Formula  Space group  System  Theory  Remark  Result
Fe2 Ge1 O5  Cmcm, #63  -  HSE06  -  net magnetization 1.2 Bohr magnetons per atom
Ta3W5C3N5  Pm  neutral C vacancy (next to 3 Ta and 2 W), 32-atom cell  r2SCAN+SOC  -  electronic density of states near the Fermi level (within about 0.4 eV) 0.361 states/eV per atom
Nb1 Ta3 W8  P3m1, #156  neutral W vacancy defect (site 1 of 8), relative to the pure elements, supercell of 36 atoms  SevenNet-l3i5 (machine-learned potential)  -  formation energy 3.1 eV
face-centered cubic metallic rhodium  -  Mo on a lattice site, substitution level 1/27  PET-OMat-S (machine-learned potential)  -  energy of substitution -1.2 eV
La1 Sc1 Zn2(110) slab  P4/mmm, #123  slab thickness = 9.7 Å  PBEsol  doubtful  electronic density of states near the Fermi level (within about 0.2 eV) 1.186 states/eV per atom
IrPdCuGa  F-43m  (110) surface, 10.6 Å film  HSE06  -  work function φ 4.9 eV
Cu3 In4 Mn1  I4/mmm, #139  -  r2SCAN  doubtful  electronic density of states near the Fermi level (within about 0.4 eV) 0.304 states/eV per atom; near-E_F spin polarization 5.43 %; highest zone-center phonon frequency of the computed cell 209.0 cm-1; largest local spin magnetic moment μ_spin 3.493 Bohr magnetons
Ge1 O4 Rh1  Cmmm, #65  -  PBEsol  -  V/N 10 A^3/atom
C3 Ta1 V1 W1  P3m1, #156  Cr substituting for vanadium, substitution level 1/4  r2SCAN  doubtful: the cells may be in different spin or electronic states, so their differences needn't come from the stated change  electronic density of states near the Fermi level (within about 0.4 eV) 0.422 states/eV per atom; cell spin magnetic moment 4.382 Bohr magnetons
Pd2 Y3(100) slab  P4/mbm, #127  slab thickness = 11.5 Å  optB88-vdW  doubtful: it includes the strain energy of another functional's geometry  specific surface energy 1.3 J m⁻²
Fe1 Ga12 Mn1  Amm2, #38  -  OFR2  -  electronic density of states near the Fermi level (within about 0.4 eV) 0.373 states/eV per atom
Al3 Ge1 V12  Pmmm, #47  neutral vanadium vacancy defect (site 3 of 5), 32-atom host supercell  HSE06  -  electronic density of states near the Fermi level (within about 0.4 eV) 0.876 states/eV per atom